Cu_Ga in hexagonal gallium nitride (neutral, 2 unpaired electrons, averaged over directions) was studied in r2SCAN + T-matrix and Boltzmann transport (remark: this method missed its lab check; leaves out scattering by the defect's spin or reorientation; rough, as its electronic state depends on the k-points), where its phonon thermal conductivity at 300 K and a defect density of 1 × 10¹⁷ cm⁻³ equals 240 W/m-K, its lattice thermal conductivity κL (300 K, 1e18 defects/cm³) equals 237 W/m-K, its phonon thermal conductivity at 300 K and a defect density of 1 × 10¹⁹ cm⁻³ equals 211 W/m-K and its lattice thermal conductivity at 300 K for a defect concentration of 1 × 10²⁰ cm⁻³ equals 117 W/m-K.
As_Se in zincblende zinc selenide (F-43m, #216) (charge -1, no free-carrier scattering) was studied in HSE06 (partly with r2SCAN force constants) + T-matrix and Boltzmann transport (remark: the same calculation in r2SCAN missed its lab check on dopants that give free carriers; the defect's scattering is probably a little low; the change in the bonds probably reaches beyond the atoms calculated), where its phonon thermal conductivity at 300 K and a defect density of 1 × 10¹⁷ cm⁻³ equals 17.5 W/m-K, its lattice thermal conductivity κL (300 K, 1e18 defects/cm³) equals 17.5 W/m-K, its phonon thermal conductivity at 300 K and a defect density of 1 × 10¹⁹ cm⁻³ equals 17.4 W/m-K, its lattice thermal conductivity at 300 K for a defect concentration of 1 × 10²⁰ cm⁻³ equals 16.5 W/m-K and its phononic thermal conductivity at 300 K with 1 × 10²¹ defects per cubic centimetre equals 12.5 W/m-K.
N_O in monoclinic hafnia (P21/c, #14) (threefold O site, charge +4, 1 unpaired electron, N relaxed off the site, like an interstitial beside a vacancy, no free-carrier scattering, 1e20 defects/cm³, axes a < b < c) was studied in r2SCAN + T-matrix and Boltzmann transport (remark: this method missed its lab check on dopants that give free carriers; the defect's scattering is probably a little low; leaves out scattering by the defect's spin or reorientation; the host's anharmonic force constants fit less well than usual), where its a-axis phonon thermal conductivity at 300 K equals 9.67 W/m-K, its lattice thermal conductivity along the b axis at 300 K equals 10.5 W/m-K and its lattice thermal conductivity perpendicular to the ab plane at 300 K equals 8.45 W/m-K.
Within PBEsol (partly with r2SCAN force constants) + T-matrix and Boltzmann transport, Ti_i in zincblende gallium arsenide (F-43m, #216) (charge +1, 3 unpaired electrons, no free-carrier scattering, 1e20 defects/cm³) (remark: the same calculation in r2SCAN missed its lab check on dopants that give free carriers; the defect's scattering is probably a little low; leaves out scattering by the defect's spin or reorientation) is found to have a lattice thermal conductivity at 300 K with defect scattering from force-constant changes only (defect mass neglected) of 25.0 W/m-K.
Within r2SCAN + T-matrix and Boltzmann transport, Mg_Sn in tetragonal rutile tin dioxide (charge -1, 1 unpaired electron, no free-carrier scattering, 1e20 defects/cm³, averaged over directions) (remark: this method missed its lab check on dopants that give free carriers; the defect's scattering is probably a little low; leaves out scattering by the defect's spin or reorientation; the change in the bonds probably reaches beyond the atoms calculated; sensitive to a small gap between the defect's levels) is found to have a lattice thermal conductivity at 300 K with defect scattering from force-constant changes only of 30.9 W/m-K.
Zn_i in rocksalt magnesium oxide (neutral, 1e20 defects/cm³) was studied in HSE06 (partly with r2SCAN force constants) + T-matrix and Boltzmann transport (remark: the same calculation in r2SCAN missed its lab check), where its κL (300 K, boundary MFP 20 nm) equals 13.2 W/m-K, its κL (300 K, boundary MFP 100 nm) equals 18.3 W/m-K and its κL (300 K, boundary MFP 1000 nm) equals 23.3 W/m-K.
Fe_In in cubic indium(III) oxide (S6-symmetric In site, charge +1, 4 unpaired electrons, no free-carrier scattering, 1e20 defects/cm³) was studied in r2SCAN + T-matrix and Boltzmann transport (remark: this method missed its lab check on dopants that give free carriers; leaves out scattering by the defect's spin or reorientation; the change in the bonds probably reaches beyond the atoms calculated), where its κL (300 K, defect mass perturbation only) equals 13.1 W/m-K.
Within PBEsol (partly with r2SCAN force constants) + T-matrix and Boltzmann transport, W_i in cubic boron arsenide (neutral) (remark: the same calculation in r2SCAN missed its lab check; from a small supercell, whose images affect the defect strongly; the force constants are rough) is found to have a phonon thermal conductivity at 300 K and a defect density of 1 × 10¹⁷ cm⁻³ of 1200 W/m-K, a lattice thermal conductivity κL (300 K, 1e18 defects/cm³) of 860 W/m-K, a phonon thermal conductivity at 300 K and a defect density of 1 × 10¹⁹ cm⁻³ of 284 W/m-K and a lattice thermal conductivity at 300 K for a defect concentration of 1 × 10²⁰ cm⁻³ of 74.9 W/m-K.
Within PBEsol (partly with r2SCAN force constants) + T-matrix and Boltzmann transport, Er_Ga in zincblende gallium antimonide (neutral, Er relaxed off the site, like an interstitial beside a vacancy) (remark: the same calculation in r2SCAN missed its lab check; from a small supercell, whose images affect the defect strongly; the host's gap nearly or wholly closes in this functional) is found to have a phonon thermal conductivity at 300 K and a defect density of 1 × 10¹⁷ cm⁻³ of 29.6 W/m-K, a lattice thermal conductivity κL (300 K, 1e18 defects/cm³) of 27.2 W/m-K, a phonon thermal conductivity at 300 K and a defect density of 1 × 10¹⁹ cm⁻³ of 19.4 W/m-K, a lattice thermal conductivity at 300 K for a defect concentration of 1 × 10²⁰ cm⁻³ of 9.48 W/m-K and a phononic thermal conductivity at 300 K with 1 × 10²¹ defects per cubic centimetre of 3.68 W/m-K.
Within r2SCAN + T-matrix and Boltzmann transport, Re_C in 4H-silicon carbide (P63mc, #186) (4H polytype, quasi-cubic (k) C site, charge +1, 2 unpaired electrons, Re relaxed off the site, no free-carrier scattering, 1e20 defects/cm³, averaged over directions) (remark: this method missed its lab check on dopants that give free carriers; the defect's scattering is probably a little low; leaves out scattering by the defect's spin or reorientation) is found to have a κL (300 K, boundary MFP 20 nm) of 21.8 W/m-K, a κL (300 K, boundary MFP 100 nm) of 40.9 W/m-K and a κL (300 K, boundary MFP 1000 nm) of 59.3 W/m-K.
Al_i in α-gallium(III) oxide (charge +3, no free-carrier scattering, 1e20 defects/cm³, averaged over directions) was studied in HSE06 (partly with r2SCAN force constants) + T-matrix and Boltzmann transport (remark: the same calculation in r2SCAN missed its lab check on dopants that give free carriers; the defect's scattering is probably a little low), where its κL (300 K, boundary MFP 20 nm) equals 4.63 W/m-K, its κL (300 K, boundary MFP 100 nm) equals 6.45 W/m-K and its κL (300 K, boundary MFP 1000 nm) equals 9.08 W/m-K.
Au_i in β-silicon nitride (charge +1, no free-carrier scattering, 1e20 defects/cm³, averaged over directions) was studied in HSE06 (partly with r2SCAN force constants) + T-matrix and Boltzmann transport (remark: the same calculation in r2SCAN missed its lab check on dopants that give free carriers; the defect's scattering is probably a little low; this method makes the pure crystal's conductivity far too high), where its lattice thermal conductivity at 300 K with defect scattering from force-constant changes only (defect mass neglected) equals 164 W/m-K.
Be_In in indium gallium zinc oxide (R3m, #160) (ordered model, charge -1, Be relaxed off the site, no free-carrier scattering, 1e20 defects/cm³) was studied in PBEsol (partly with r2SCAN force constants) + T-matrix and Boltzmann transport (remark: the same calculation in r2SCAN missed its lab check on dopants that give free carriers; the defect's scattering is probably a little low; the real, disordered material conducts heat much less well), where its κph(300 K) along c equals 14.8 W/m-K.
Within HSE06 (partly with r2SCAN force constants) + T-matrix and Boltzmann transport, Te on Si's site in diamond cubic Si (Fd-3m) (neutral) (remark: the same calculation in r2SCAN missed its lab check; rough, as its electronic state depends on the k-points; the force constants are rough) is found to have a phonon thermal conductivity at 300 K and a defect density of 1 × 10¹⁷ cm⁻³ of 172 W/m-K, a lattice thermal conductivity κL (300 K, 1e18 defects/cm³) of 162 W/m-K, a phonon thermal conductivity at 300 K and a defect density of 1 × 10¹⁹ cm⁻³ of 125 W/m-K and a lattice thermal conductivity at 300 K for a defect concentration of 1 × 10²⁰ cm⁻³ of 59.6 W/m-K.
Hf_In in wurtzite indium nitride (P63mc, #186) (charge +1, no free-carrier scattering, averaged over directions) was studied in r2SCAN + T-matrix and Boltzmann transport (remark: this method missed its lab check on dopants that give free carriers; the defect's scattering is probably a little low), where its phonon thermal conductivity at 300 K and a defect density of 1 × 10¹⁷ cm⁻³ equals 118 W/m-K, its lattice thermal conductivity κL (300 K, 1e18 defects/cm³) equals 117 W/m-K, its phonon thermal conductivity at 300 K and a defect density of 1 × 10¹⁹ cm⁻³ equals 114 W/m-K, its lattice thermal conductivity at 300 K for a defect concentration of 1 × 10²⁰ cm⁻³ equals 93.4 W/m-K and its phononic thermal conductivity at 300 K with 1 × 10²¹ defects per cubic centimetre equals 43.1 W/m-K.
Cr_i in boron nitride (F-43m, #216) (neutral) was studied in PBEsol (partly with r2SCAN force constants) + T-matrix and Boltzmann transport (remark: the same calculation in r2SCAN missed its lab check; may not be converged in the phonon mesh; rough, as it's largely extrapolated to long waves; from a small supercell, whose images affect the defect strongly; rough, as a distortion around the defect is nearly unstable), where its phononic thermal conductivity at 300 K with 1 × 10²¹ defects per cubic centimetre equals 35.4 W/m-K.
P_i in α-aluminum oxide (charge -1, no free-carrier scattering, 1e20 defects/cm³, averaged over directions) was studied in r2SCAN + T-matrix and Boltzmann transport (remark: this method missed its lab check on dopants that give free carriers; the defect's scattering is probably a little low), where its lattice thermal conductivity at 300 K with defect scattering from force-constant changes only (defect mass neglected) equals 25.1 W/m-K.
Within HSE06 (partly with r2SCAN force constants) + T-matrix and Boltzmann transport, Rh_Zn in wurtzite zinc oxide (neutral, 3 unpaired electrons, averaged over directions) (remark: the same calculation in r2SCAN missed its lab check; leaves out scattering by the defect's spin or reorientation) is found to have a phonon thermal conductivity at 300 K and a defect density of 1 × 10¹⁷ cm⁻³ of 54.1 W/m-K, a lattice thermal conductivity κL (300 K, 1e18 defects/cm³) of 53.6 W/m-K, a phonon thermal conductivity at 300 K and a defect density of 1 × 10¹⁹ cm⁻³ of 49.6 W/m-K, a lattice thermal conductivity at 300 K for a defect concentration of 1 × 10²⁰ cm⁻³ of 36.7 W/m-K and a phononic thermal conductivity at 300 K with 1 × 10²¹ defects per cubic centimetre of 18.5 W/m-K.
Within HSE06 (partly with r2SCAN force constants) + T-matrix and Boltzmann transport, oxygen vacancies in monoclinic zirconium dioxide (fourfold O site, neutral, averaged over directions) (remark: the same calculation in r2SCAN missed its lab check; the host's anharmonic force constants fit less well than usual; a lower structure may have been missed; this charge state may not be the stable one) is found to have a phonon thermal conductivity at 300 K and a defect density of 1 × 10¹⁷ cm⁻³ of 10.6 W/m-K, a lattice thermal conductivity κL (300 K, 1e18 defects/cm³) of 10.6 W/m-K, a phonon thermal conductivity at 300 K and a defect density of 1 × 10¹⁹ cm⁻³ of 10.6 W/m-K, a lattice thermal conductivity at 300 K for a defect concentration of 1 × 10²⁰ cm⁻³ of 10.2 W/m-K and a phononic thermal conductivity at 300 K with 1 × 10²¹ defects per cubic centimetre of 7.89 W/m-K.
Al on Zn's site in ZnTe (F-43m) (charge +1, no free-carrier scattering, 1e20 defects/cm³) was studied in r2SCAN + T-matrix and Boltzmann transport (remark: this method missed its lab check on dopants that give free carriers), where its κL (300 K, defect mass perturbation only) equals 17.2 W/m-K.
Within HSE06 (partly with r2SCAN force constants) + T-matrix and Boltzmann transport, Cr_Al in zincblende aluminum arsenide (charge -1, 4 unpaired electrons, no free-carrier scattering) (remark: the same calculation in r2SCAN missed its lab check on dopants that give free carriers; the defect's scattering is probably a little low; leaves out scattering by the defect's spin or reorientation; from a small supercell, whose images affect the defect strongly; the force constants are rough) is found to have a phonon thermal conductivity at 300 K and a defect density of 1 × 10¹⁷ cm⁻³ of 99.0 W/m-K, a lattice thermal conductivity κL (300 K, 1e18 defects/cm³) of 91.2 W/m-K, a phonon thermal conductivity at 300 K and a defect density of 1 × 10¹⁹ cm⁻³ of 61.1 W/m-K, a lattice thermal conductivity at 300 K for a defect concentration of 1 × 10²⁰ cm⁻³ of 23.0 W/m-K and a phononic thermal conductivity at 300 K with 1 × 10²¹ defects per cubic centimetre of 6.16 W/m-K.
Within r2SCAN + T-matrix and Boltzmann transport, Ti_C in carbon (Fd-3m, #227) (charge -1, 1 unpaired electron, no free-carrier scattering) (remark: this method missed its lab check on dopants that give free carriers; leaves out scattering by the defect's spin or reorientation; rough, as it's largely extrapolated to long waves; rough, as its electronic state depends on the k-points) is found to have a phononic thermal conductivity at 300 K with 1 × 10²¹ defects per cubic centimetre of 128 W/m-K.
Within HSE06 (partly with r2SCAN force constants) + T-matrix and Boltzmann transport, Ru_Al in wurtzite aluminum nitride (charge -2, 3 unpaired electrons, no free-carrier scattering, 1e20 defects/cm³, averaged over directions) (remark: the same calculation in r2SCAN missed its lab check on dopants that give free carriers; the defect's scattering is probably a little low; leaves out scattering by the defect's spin or reorientation) is found to have a κL (300 K, boundary MFP 20 nm) of 25.9 W/m-K, a κL (300 K, boundary MFP 100 nm) of 49.3 W/m-K and a κL (300 K, boundary MFP 1000 nm) of 72.8 W/m-K.